DFT results

Q: What does transition-state theory on optB88-vdW//r2SCAN+rVV10 give for the reaction AlCl3 → AlCl3* (between the inhibitors) at a full inhibitor layer of butanethiol (bound by BuSH → C4H9S* + ½ H2; 5.9 per nm²), less one molecule per cell, on Mo (110), bare (1.54 nm² supercell, gas pressure 10 Pa) (remark: not checked against measurements; from a constrained structure, not a true saddle; the top may be a constrained point on the way into the layer; with estimated vibrations)?
A: The log10 of the net rate per site in s⁻¹, ignoring competing reactions (150 °C) is 0.0, the log10 of the net rate per site in s⁻¹, ignoring competing reactions (250 °C) is 0.0 and the log10 of the net rate per site in s⁻¹, ignoring competing reactions (350 °C) is 0.0.

Task: estimate the transition-state theory on optB88-vdW//r2SCAN+rVV10 result for the reaction [C6H5N]H* + AlHMe2 → [C6H5N]AlHMe* + CH4 (AlHMe2 = hydridodimethylaluminium) at a full inhibitor layer of aniline (bound by aniline → C6H6N* + ½ H2; 4.5 per nm²) on pristine TiN(100) (1.78 nm² supercell, gas pressure 10 Pa) (remark: not checked against measurements; from a constrained structure, not a true saddle; the top may be a constrained point on the way into the layer; with estimated vibrations).
Answer: log10 of the net rate per site in s⁻¹, ignoring competing reactions (150 °C) -10.2, log10 of the net rate per site in s⁻¹, ignoring competing reactions (250 °C) -8.7 and log10 of the net rate per site in s⁻¹, ignoring competing reactions (350 °C) -7.7